1. hexagonal Ag3 Bi2 Ca3 P1 (P-6): PBEsol volume per atom 23.2 Å3/atom
2. orthorhombic Mn1 N2 Si1 (Pna2₁), (010)-plane biaxial strain: +1%: PET-OMat-S (machine-learned potential) E_strained − E_unstrained 2.069 meV atom⁻¹, mean in-plane normal stress in the tension-positive convention 3.041 GPa
3. monoclinic Bi1 Br4 Li1 (C2/m): r2SCAN+D3(BJ) m_e* 0.58 m_e
4. tetragonal Ba1 Pd2 Sb2 (P4/mmm), (001)-plane biaxial strain: -1%: r2SCAN density of states within about 0.2 eV of the Fermi energy 0.416 states/eV per atom, E_strained − E_unstrained 1.829 meV atom⁻¹, mean in-plane normal stress in the tension-positive convention -1.111 GPa
5. monoclinic Al4 In1 N6 Sc1 (Cm), (001)-plane biaxial strain: -3%: PBE computed E_g^dir 3.075 eV
6. trigonal C1 Na1 O3 Rb1 (P3m1), uniaxial [0001] strain of -1%: PBEsol E_strained − E_unstrained 0.198 meV atom⁻¹, uniaxial stress σ (positive in tension) -0.307 GPa
7. monoclinic Pb1 Si1 Sn1 (Cm): LDA E_form 0.19 eV atom⁻¹
8. ScAlN2 (P4/mmm): SCAN hole conductivity effective mass (directional harmonic mean) 0.321 m_e